Calculated properties

MgCdHg₄Zn₂Te₈ in Cm, No. 8; PET-MAD-S 1.6 (machine-learned potential); transverse acoustic velocity v_T in polycrystalline form 1.374 km s⁻¹; Debye temperature Θ_D from the average sound velocity 142.9 K
BaCaGa(1 0 1) surface in P4/nmm, No. 129, slab thickness = 12.9 Å; GGA-PBEsol; density of states within about 0.2 eV of the Fermi energy 1.592 states/eV per atom
SrAgCrSe₃ in P2₁/m, No. 11, point defect Cu_Ag, substituted fraction x = 1/4; GGA-PBEsol; calculated largest energy gap near the Fermi level 0.221 eV; calculated HOMO-LUMO gap 0.221 eV
Zr₅Sn₄ in P6₃/mcm, No. 193, point defect Hf_Zr (7-fold site), substituted fraction x = 1/20; AM05; density of states within about 0.4 eV of the Fermi energy 0.606 states/eV per atom
Sr2MgIr4Sb3 in P-4m2, neutral Sr vacancy, 30-atom cell; r²SCAN; mean radial displacement of the defect's first coordination shell (positive outward) -0.019 Å; largest atomic shift in the host crystal 0.118 Å
NbV₄Pt₅ in P4/mmm, No. 123, point defect Au_Pt (site 3 of 3), doped with 20% gold; r²SCAN; unit cell dimension a 2.718 Å; lattice constant c 19.86 Å; average distance from the impurity site to the 12 nearest atoms 2.787 Å; relative variation of the volume per atom 1.654 %
In₅Te₂Se₂S in R3m, No. 160; GGA-PBEsol; density of states within about 0.2 eV of the Fermi energy 0.422 states/eV per atom; shear modulus (VRH average) 17.04 GPa; Young's modulus (Voigt–Reuss–Hill average) 45.81 GPa; C11 77.54 GPa; C12 39.22 GPa; C13 38.23 GPa
Ga6NP3As2 in Pm; PET-MAD-S 1.6 (machine-learned potential); average volume per atom 19.3 Å3/atom